DFT results

Sr<sub>2</sub>In<sub>2</sub>S<sub>5</sub> in Ima2, No. 46 by SevenNet-0 (machine-learned potential) → ΔE<sub>f</sub> -1.2 eV per atom
Zr<sub>4</sub>CrS<sub>4</sub> in I4/m, No. 87 by optPBE-vdW → ΔE<sub>f</sub> -1.3 eV per atom
TaTiW<sub>2</sub>Si<sub>4</sub>C<sub>8</sub> in Cm, No. 8 by DFT (PBEsol) → ΔE<sub>f</sub> 0.1 eV per atom
α2-trititanium aluminide by r²SCAN+rVV10 → ΔE<sub>f</sub> -0.3 eV per atom [experiment: formation enthalpy -100.4 kJ/mol (300 K)]
Rh4Ir2In2BC in I4/mmm by PET-OMat-S (machine-learned potential) → ΔE<sub>f</sub> -0.2 eV per atom
MnCo2Ni4Pt in Fmm2 by MACE-MPA-0 (machine-learned potential) → ΔE<sub>f</sub> -0.1 eV per atom
Ga<sub>7</sub>P<sub>2</sub>As<sub>2</sub>Sb<sub>3</sub> in R3m, No. 160 by PET-OMat-S (machine-learned potential) → ΔE<sub>f</sub> -0.2 eV per atom
Mn<sub>2</sub>P (dimanganese phosphide) in I4/mcm, No. 140 by MACE-MPA-0 (machine-learned potential) → ΔE<sub>f</sub> -0.4 eV per atom
Ag<sub>12</sub>Bi<sub>3</sub>Sn in P4/mmm, No. 123 by vdW-DF → ΔE<sub>f</sub> 0.1 eV per atom
LiYbMn2P2 in P-3m1 by r²SCAN+rVV10 (remark: not the ground state; doubtful) → ΔE<sub>f</sub> -0.6 eV per atom
ordered BaSi<sub>1.5</sub>Ge<sub>0.5</sub> in Imm2, No. 44 by DFT (LDA) (remark: doubtful: it includes the strain energy of another functional's geometry) → ΔE<sub>f</sub> -0.4 eV per atom
CrIr<sub>2</sub> in Cm, No. 8 by DFT (PBEsol) → ΔE<sub>f</sub> -0.2 eV per atom
ordered In<sub>0.2</sub>Ga<sub>0.2</sub>Al<sub>0.6</sub>Sb in Cm, No. 8 by DFT (r2SCAN) → ΔE<sub>f</sub> -0.2 eV per atom
Rb<sub>2</sub>CdGeTe<sub>4</sub> in I-42m, No. 121 by SCAN (remark: doubtful: it includes the strain energy of another functional's geometry) → ΔE<sub>f</sub> -0.7 eV per atom
Al<sub>3</sub>NAs<sub>2</sub> in P-3m1, No. 164 by OFR2 → ΔE<sub>f</sub> -0.2 eV per atom
Mg2Zr2NiPdIn2 in P-4m2 by DFT (PBEsol) → ΔE<sub>f</sub> -0.3 eV per atom